Calculated properties

formula, symmetry, system, functional, remark, result
beta-Si3N4, -, "titanium-vacancy pair (Ti_Si–V_N), at the N site with 3 Si neighbors (average distance 1.73 Å), spin moment 1 μB in the 0 charge state and 0 μB in the -1 charge state", HSE06, "such barriers missed their lab check, and real ones can be far lower", "ΔE_b for electron capture, q = 0 (classical, from potential energy curves along the configuration coordinate) 1.15 eV; Marcus electron-capture barrier, q = 0 1.24 eV; ΔE_b for hole capture, q = -1 (classical, from potential energy curves along the configuration coordinate) 1.49 eV; non-radiative hole-capture barrier by Marcus theory, starting from charge state -1 1.10 eV"
ZrHfO4, #7, "substitutional aluminum impurity at the hafnium site (Al_Hf), overall spin moment 1 μB when the defect charge is 0, 0 μB when it is -1", HSE06, "the same atoms are lower as another defect; such barriers missed their lab check, and real ones can be far lower", "ΔE_b for electron capture, q = 0 (classical, from potential energy curves along the configuration coordinate) 1.74 eV"
rutile TiO2, -, "substitutional cobalt impurity at the titanium site (Co_Ti), overall spin moment 2 μB when the defect charge is +1, 1 μB when it is 0", DD-r2SCAN, "one charge is never the lowest (negative U); the same atoms are lower as another defect; depends on the cell's size; such barriers missed their lab check, and real ones can be far lower", "ΔE_b for electron capture, q = +1 (classical, from potential energy curves along the configuration coordinate) 1.45 eV"
A-type La2O3, -, "substitutional tin impurity at the lanthanum site (Sn_La), net magnetization 0 μB (q = -1), 1 μB (q = -2), metastable geometry for q = -1", DD-r2SCAN, "one charge is never the lowest (negative U); one vibration describes it poorly; from an extrapolated curve; such barriers missed their lab check, and real ones can be far lower", "ΔE_b for electron capture, q = -1 (classical, from potential energy curves along the configuration coordinate) 0.28 eV; Marcus electron-capture barrier, q = -1 0.21 eV"
ZnO, -, "substitutional iridium impurity at the zinc site (Ir_Zn), overall spin moment 1 μB when the defect charge is +2, 2 μB when it is +1", HISS, "the carrier changes its orbital on the way; from an extrapolated curve; such barriers missed their lab check, and real ones can be far lower", "ΔE_b for hole capture, q = +1 (classical, from potential energy curves along the configuration coordinate) 0.09 eV"
GaN, -, "gallium vacancy (V_Ga), net magnetization 0 μB (q = +1), 1 μB (q = 0), metastable geometry for q = 0", DD-r2SCAN, "the spin is unsure; may be a broken-symmetry spin state; the carrier's state changes on the way, so the curve is extrapolated; the carrier changes its orbital on the way; from an extrapolated curve; such barriers missed their lab check, and real ones can be far lower", "ΔE_b for electron capture, q = +1 (classical, from potential energy curves along the configuration coordinate) 1.89 eV"
ZnGaInO4, #10, "lithium-tin pair (Li_Zn–Sn_In), cation-ordered structure, In site coordinated by 6 O, average distance 2.19 Å, total magnetic moment 1 μB for q = +1 and 0 μB for q = 0, metastable configuration for q = +1", DD-r2SCAN, "the pair isn't bound at some charges; such barriers missed their lab check, and real ones can be far lower", "ΔE_b for electron capture, q = +1 (classical, from potential energy curves along the configuration coordinate) 0.65 eV"
CdTe, -, "substitutional copper impurity at the cadmium site (Cu_Cd), overall spin moment 1 μB when the defect charge is 0, 0 μB when it is -1", HISS, "such barriers missed their lab check, and real ones can be far lower", "ΔE_b for electron capture, q = 0 (classical, from potential energy curves along the configuration coordinate) 2.40 eV"
4H-SiC, -, "magnesium-silicon pair (Mg_Si–Si_C), on the quasi-cubic site of C and the quasi-cubic site of Si, net spin 1 μB at charge -1 and 0 μB at charge -2", HSE06, "the pair isn't bound at some charges; such barriers missed their lab check, and real ones can be far lower", "ΔE_b for electron capture, q = -1 (classical, from potential energy curves along the configuration coordinate) 0.15 eV; Marcus electron-capture barrier, q = -1 0.15 eV"
alpha-Al2O3, -, "nitrogen-vacancy pair (N_O–V_O), net magnetization 1 μB (q = +2), 0 μB (q = +1), metastable geometry for q = +1", HISS, "such barriers missed their lab check, and real ones can be far lower", "ΔE_b for hole capture, q = +1 (classical, from potential energy curves along the configuration coordinate) 0.18 eV; non-radiative hole-capture barrier by Marcus theory, starting from charge state +1 0.15 eV"
AlN, -, "oxygen interstitial defect (O_i), net magnetization 1 μB (q = -1), 0 μB (q = -2), metastable geometry for q = -2", DD-r2SCAN, "one charge is never the lowest (negative U); one vibration describes it poorly; such barriers missed their lab check, and real ones can be far lower", "ΔE_b for electron capture, q = -1 (classical, from potential energy curves along the configuration coordinate) 0.25 eV; Marcus electron-capture barrier, q = -1 0.23 eV; non-radiative hole-capture barrier by Marcus theory, starting from charge state -2 0.46 eV"
beta-Ga2O3, C2/m, "Cd on Ga's site, on the Ga site with 6 O neighbours at a mean 2.00 Å, net spin 2 μB at charge +1 and 1 μB at charge 0", HISS, "the carrier moves to other atoms on the way, and a lower barrier may exist; the host also self-traps holes; such barriers missed their lab check, and real ones can be far lower", "ΔE_b for hole capture, q = 0 (classical, from potential energy curves along the configuration coordinate) 0.01 eV; non-radiative hole-capture barrier by Marcus theory, starting from charge state 0 0.00 eV"
cassiterite (SnO2), -, "substitutional sulfur impurity at the oxygen site (S_O), net magnetization 0 μB (q = +2), 1 μB (q = +1), metastable geometry for q = +2", DD-r2SCAN, "one charge is never the lowest (negative U); a lower electronic state was found; one vibration describes it poorly; such barriers missed their lab check, and real ones can be far lower", "ΔE_b for hole capture, q = +1 (classical, from potential energy curves along the configuration coordinate) 0.44 eV"
low quartz (SiO2), -, "carbon-vacancy pair (C_Si–V_O), overall spin moment 1 μB when the defect charge is -1, 0 μB when it is -2", HISS, "it has rearranged away from the named sites; such barriers missed their lab check, and real ones can be far lower", "ΔE_b for electron capture, q = -1 (classical, from potential energy curves along the configuration coordinate) 0.11 eV; Marcus electron-capture barrier, q = -1 0.11 eV"
cubic Y₂O₃, Ia-3, "Mn substitutional on Y, Y site with O coordination number 6 and average bond distance 2.28 Å, supercell moment 3 μB for charge +1, 4 μB for charge 0", DD-r2SCAN, "the carrier changes its orbital on the way; the host also self-traps holes; such barriers missed their lab check, and real ones can be far lower", "ΔE_b for hole capture, q = 0 (classical, from potential energy curves along the configuration coordinate) 0.20 eV; non-radiative hole-capture barrier by Marcus theory, starting from charge state 0 0.09 eV"
GaP, -, "substitutional copper impurity at the gallium site (Cu_Ga), overall spin moment 1 μB when the defect charge is -1, 0 μB when it is -2", HISS, "from an extrapolated curve; such barriers missed their lab check, and real ones can be far lower", "ΔE_b for hole capture, q = -2 (classical, from potential energy curves along the configuration coordinate) 1.10 eV"
monoclinic HfO2, #14, "magnesium-hydrogen pair (Mg_Hf–H_i), overall spin moment 0 μB when the defect charge is +1, 1 μB when it is 0", r2SCAN, "one charge is never the lowest (negative U); one vibration describes it poorly; from an extrapolated curve; such barriers missed their lab check, and real ones can be far lower", "ΔE_b for electron capture, q = +1 (classical, from potential energy curves along the configuration coordinate) 0.01 eV; Marcus electron-capture barrier, q = +1 0.07 eV"
c-In2O3, -, "tin-vacancy pair (Sn_In–V_In), 6-fold O-coordinated In site (mean distance 2.18 Å) and 6-fold O-coordinated In site (mean distance 2.19 Å), total magnetic moment 1 μB for q = -1 and 0 μB for q = -2, metastable configuration for q = -2", DD-r2SCAN, "one charge is never the lowest (negative U); the host also self-traps holes; from an extrapolated curve; such barriers missed their lab check, and real ones can be far lower", "ΔE_b for hole capture, q = -2 (classical, from potential energy curves along the configuration coordinate) 0.43 eV"
rutile GeO2, -, "substitutional copper impurity at the germanium site (Cu_Ge), overall spin moment 2 μB when the defect charge is -1, 1 μB when it is -2", HISS, "from an extrapolated curve; such barriers missed their lab check, and real ones can be far lower", "ΔE_b for electron capture, q = -1 (classical, from potential energy curves along the configuration coordinate) 0.47 eV"
Si, -, "indium-sulfur pair (In_Si–S_Si), overall spin moment 0 μB when the defect charge is +1, 1 μB when it is 0", HISS, "from an extrapolated curve; such barriers missed their lab check, and real ones can be far lower", "ΔE_b for electron capture, q = +1 (classical, from potential energy curves along the configuration coordinate) 0.12 eV"
monoclinic ZrO2, -, "carbon interstitial defect (C_i), net magnetization 1 μB (q = -1), 0 μB (q = -2), metastable geometry for q = -2", HSE06, "one charge is never the lowest (negative U); such barriers missed their lab check, and real ones can be far lower", "ΔE_b for electron capture, q = -1 (classical, from potential energy curves along the configuration coordinate) 0.05 eV; Marcus electron-capture barrier, q = -1 0.04 eV"